MgAl2SiAs4 [Pmn2_1] by r²SCAN -> ΔHf -0.5 eV per atom
NbGe2 [I4/mmm], no spin by r²SCAN -> cell volume per atom 16 Å^3/atom
CuGaGe2P4 [I-42m] by r2SCAN+rVV10 -> ΔHf -0.2 eV per atom
monoclinic AlNbO4 [C2/m] by r²SCAN -> volumetric mass density 4.33 g/cm^3, energy above the convex hull of competing phases -27 meV atom⁻¹, crystal binding energy relative to isolated atoms 6.64 eV per atom
AgCu3O2 [R-3m], temperature: 300 by r2SCAN+U -> largest eigenvalue of κ_lat (r2SCAN+U, phonon BTE, T = 300 K) 3.21 W/m·K, average lattice thermal conductivity of the isotopically pure crystal at room temperature (BTE, r2SCAN+U) 2.48 W/m·K, r2SCAN+U BTE 4ph share of heat-carrying phonon scattering at room temperature 21.0 %, Λ50 (r2SCAN+U phonon BTE, 300 K) 5.3 nm, BTE-calculated LTC along the a axis at room temperature using r2SCAN+U 2.10 W/m·K, r2SCAN+U phonon thermal conductivity in the b direction at room temperature from the Boltzmann transport equation 2.10 W/m·K
CsTaF6 [R-3] by DD-r2SCANH with spin-orbit coupling -> theoretical band gap 12.0 eV
LiLuTi2O6 [R3] by r²SCAN -> bulk elastic modulus 112 GPa
SiC [P63] by r²SCAN -> volumetric mass density 3.11 g/cm^3, energy above the convex hull of competing phases 87 meV atom⁻¹, crystal binding energy relative to isolated atoms 6.35 eV per atom [experiment: SiC (4H, P63mc): density 3.21 g/cm³; SiC (β, F-43m): cohesive energy 1227 kJ/mol (0 K, from formation enthalpies)]
BaSrMn2O6 [P63/mmc] by r2SCAN+U -> bulk elastic modulus 137 GPa
Tl2PdAs4Se8 [Cm], (110) surface by r2SCAN+rVV10 -> γ_surf 0.2 J/m2
IrPTe [Pbca] by r²SCAN -> cell volume per atom 19 Å^3/atom
Heusler ScPt2In, temperature: 300 by PET-MAD, anharmonic (SCPH), static frequency at 300 K, on a structure that the potential relaxed and DFT didn't -> static ω(Γ) of the lowest optical branch at room temperature (SCPH, MLIP) 70 cm⁻¹
Rb2ZrAs2 [P4_2/mcm] by HSE06 with spin-orbit coupling -> minimum direct gap minus fundamental gap from HSE06 with spin-orbit coupling 0.00 eV, HSE06 band gap reduction due to spin-orbit coupling 0.00 eV
Pb4MgSe5 [C2/m], temperature: 600, bands: hse06, carriers: holes, doping: 19 by AMSET without the carriers' screening of phonons (r2SCAN's bands fitted to HSE06's, with spin-orbit coupling) -> AMSET hole drift mobility at T = 600 K 68 cm2/V·s, AMSET-calculated p-type mobility at 600 K along the axis with the second-highest mobility 69 cm2/V·s, ratio of POP to total scattering rate for holes in the pristine crystal at T = 600 K 97 %, inverse hole lifetime due to polar phonons in the impurity-free crystal at 600 K 127.4 per ps, AMSET-calculated mobility at 600 K for a hole concentration of 10¹⁹ cm⁻³ 63 cm2/V·s, AMSET electrical conductivity at 600 K for a hole concentration of 10¹⁹ cm⁻³ 102 S/cm
NiO2 [Fd-3m] by r2SCANh -> cell volume per atom 10 Å^3/atom
MgAl14O18(NO3)2(OH)6 [P-1] by r2SCAN+rVV10 -> energy above the convex hull of competing phases 36 meV atom⁻¹